First-principles data

BaGaSn (space group P3m1) was studied in r²SCAN, where its flat-surface solar absorptance equals 57 %, its plasmonic figure of merit −ε′/ε″ at 800 nm equals 0.00, its reflectance at 800 nm equals 44 %, its visible light transmittance of a film 10 nm thick equals 35 % and its reflectance difference between polarizations at 800 nm equals 21 points.
PdTe2 (space group P-3m1) was studied in r²SCAN, where its flat-surface solar absorptance equals 26 %, its plasmonic figure of merit −ε′/ε″ at 633 nm equals 0.98, its reflectance at 633 nm equals 77 % and its visible light transmittance of a film 10 nm thick equals 22 %.
AuThSi (space group P-6m2, hexagonal) was studied in r²SCAN+rVV10, where its flat-surface solar absorptance equals 52 %, its plasmonic figure of merit −ε′/ε″ at 633 nm equals 0.00, its reflectance at 633 nm equals 43 %, its visible light transmittance of a film 10 nm thick equals 27 % and its reflectance difference between polarizations at 633 nm equals 5 points.
Within r²SCAN+rVV10, InSb2Te (space group R-3m) is found to have a flat-surface solar absorptance of 10 %, a plasmonic figure of merit −ε′/ε″ at 532 nm of 3.93, a reflectance at 532 nm of 91 % and a visible light transmittance of a film 10 nm thick of 23 %.
Within r²SCAN, AlAu2 (space group Pnma, orthorhombic) is found to have a flat-surface solar absorptance of 31 %, a plasmonic figure of merit −ε′/ε″ at 300 nm of 0.71, a reflectance at 300 nm of 55 % and a visible light transmittance of a film 10 nm thick of 17 %.
Within r²SCAN, Pt2SrSb2 (space group P4/nmm, tetragonal) is found to have a flat-surface solar absorptance of 42 %, a plasmonic figure of merit −ε′/ε″ at 633 nm of 0.25, a reflectance at 633 nm of 52 %, a visible light transmittance of a film 10 nm thick of 38 %, a reflectance difference between polarizations at 633 nm of 1 points and a mean imaginary relative permittivity ε″ due to interband transitions in the 800–2500 nm range of 29.4.
Within r²SCAN+rVV10, Hg2SrBa2 (space group I4/mmm, tetragonal) is found to have a flat-surface solar absorptance of 38 %, a plasmonic figure of merit −ε′/ε″ at 555 nm of 0.60, a reflectance at 555 nm of 58 %, a visible light transmittance of a film 10 nm thick of 38 %, a reflectance difference between polarizations at 555 nm of 1 points and a second-highest principal plasma energy divided by the highest of 1.
Within r²SCAN, YBC (space group Cmcm, orthorhombic) is found to have a flat-surface solar absorptance of 54 %, a plasmonic figure of merit −ε′/ε″ at 633 nm of 0.00, a reflectance at 633 nm of 45 %, a visible light transmittance of a film 10 nm thick of 37 %, a reflectance difference between polarizations at 633 nm of 19 points and a second-highest principal plasma energy divided by the highest of 0.85.
BaNiSn3 (space group I4mm) was studied in r²SCAN, where its flat-surface solar absorptance equals 41 %, its plasmonic figure of merit −ε′/ε″ at 633 nm equals 0.14, its reflectance at 633 nm equals 59 %, its visible light transmittance of a film 10 nm thick equals 22 %, its reflectance difference between polarizations at 633 nm equals 1 points and its mean imaginary relative permittivity ε″ due to interband transitions in the 800–2500 nm range equals 31.0.
Within r²SCAN, CuPt3As8 (space group R-3, rhombohedral) is found to have a flat-surface solar absorptance of 49 %, a plasmonic figure of merit −ε′/ε″ at 532 nm of 0.00, a reflectance at 532 nm of 51 %, a visible light transmittance of a film 10 nm thick of 18 % and a reflectance difference between polarizations at 532 nm of 2 points.
RhNa3Si (space group P4/mmm, tetragonal) was studied in r²SCAN, where its flat-surface solar absorptance equals 35 %, its plasmonic figure of merit −ε′/ε″ at 633 nm equals 0.59, its reflectance at 633 nm equals 51 %, its visible light transmittance of a film 10 nm thick equals 51 %, its reflectance difference between polarizations at 633 nm equals 10 points and its mean imaginary relative permittivity ε″ due to interband transitions in the 800–2500 nm range equals 22.1.
Within r²SCAN+rVV10, ZrSiTe (space group P4/nmm) is found to have a flat-surface solar absorptance of 56 %, a plasmonic figure of merit −ε′/ε″ at 633 nm of 0.00, a reflectance at 633 nm of 38 %, a visible light transmittance of a film 10 nm thick of 34 %, a reflectance difference between polarizations at 633 nm of 0 points and a second-highest principal plasma energy divided by the highest of 1.